First-principles data

Q: What does PET-OMat-S (machine-learned potential) give for rhombohedral ordered Mg0.2Zn0.8S (space group R3m)?
A: The energy of formation is -0.9 eV/atom.

Task: estimate the MACE-MPA-0 (machine-learned potential) result for monoclinic MgZn5S2Se3Te (space group Pm).
Answer: energy of formation -0.8 eV/atom

Experimentally, GaAs (F-43m) has a formation enthalpy of -71 kJ/mol (298 K).
Q: What does PET-OMAD-S (machine-learned potential) give for zinc-blende GaAs (space group F-43m)?
A: The energy of formation is -0.3 eV/atom.

Q: What does r²SCAN give for defect chalcopyrite zinc aluminum selenide?
A: The energy of formation is -1.0 eV/atom.

Q: What does vdW-DF2 give for hexagonal La2Zn6Sn3 (space group P-62m)?
A: The energy of formation is -0.3 eV/atom.

Q: What does GGA-PBE give for rhombohedral Hf2Zr2N3 (space group R3m)?
A: The energy of formation is -1.5 eV/atom.

Q: What does MACE-MPA-0 (machine-learned potential) give for hexagonal ordered ZrScIn0.5Ga0.5 (space group P-6m2)?
A: The energy of formation is -0.3 eV/atom.

Task: estimate the GGA-PBE result for monoclinic Ba2SnPbS4 (space group P21).
Answer: energy of formation -1.3 eV/atom

Task: estimate the r²SCAN result for hexagonal Mg4AsCl5 (space group P-62m).
Answer: energy of formation -1.7 eV/atom

Task: estimate the SevenNet-l3i5 (machine-learned potential) result for a free-standing 2D crystal of orthorhombic BiCrS2Br2 (space group Pmm2) (1-layer) (remark: doubtful: it includes the strain energy of another functional's geometry).
Answer: energy of formation -0.6 eV/atom

Q: What does GGA-PBE give for cubic ordered YZn0.5Hg0.5 (space group Fm-3m)?
A: The energy of formation is -0.4 eV/atom.

Task: estimate the rSCAN result for monoclinic In4BP5 (space group Cm) (remark: doubtful: it includes the strain energy of another functional's geometry).
Answer: energy of formation -0.2 eV/atom

Q: What does r2SCAN+D4 give for InAl2Sb3 (space group I-4m2) (remark: doubtful: it includes the strain energy of another functional's geometry)?
A: The energy of formation is -0.2 eV/atom.

Q: What does rev-vdW-DF2 give for monoclinic Mg2ZnSi3N6 (space group Cm) (remark: doubtful: it includes the strain energy of another functional's geometry)?
A: The energy of formation is -0.9 eV/atom.

Task: estimate the LAK result for tetragonal Li3Cl2I (space group I4/mmm) (remark: doubtful: it includes the strain energy of another functional's geometry).
Answer: energy of formation -1.8 eV/atom

Q: What does PET-OMAD-S (machine-learned potential) give for GaH3 (space group Fd-3m)?
A: The energy of formation is 0.2 eV/atom.

Q: What does rSCAN give for GaAl2 (space group C2/m) (remark: doubtful: it includes the strain energy of another functional's geometry)?
A: The energy of formation is 0.1 eV/atom.

Task: estimate the GGA-PBE result for rhombohedral ordered Na0.5Li0.5NbO3 (space group R3).
Answer: energy of formation -2.6 eV/atom

Measurements on K2WCl6 (Fm-3m) find a formation enthalpy of -1380 kJ/mol (single crystal, 298 K).
Task: estimate the GGA-PBEsol result for K2WCl6 (space group Fm-3m).
Answer: energy of formation -1.4 eV/atom

Task: estimate the PW91 result for monoclinic MoReS4 (space group Cm) (remark: doubtful: it includes the strain energy of another functional's geometry).
Answer: energy of formation -0.6 eV/atom

Q: What does r²SCAN give for trigonal Si4Ge3C (space group P3m1) (remark: doubtful: it includes the strain energy of another functional's geometry)?
A: The energy of formation is 0.3 eV/atom.

Q: What does revPBE give for monoclinic titanium trisulphide (space group P21/m) (remark: doubtful: it includes the strain energy of another functional's geometry)?
A: The energy of formation is -0.9 eV/atom.

Task: estimate the DFT-LDA result for monoclinic Sn2PbSi3Ge6 (space group Cm).
Answer: energy of formation 0.1 eV/atom

Q: What does DFT-LDA give for triclinic ordered YSc2Al0.5In0.5N4 (space group P-1) (remark: doubtful: it includes the strain energy of another functional's geometry)?
A: The energy of formation is -1.8 eV/atom.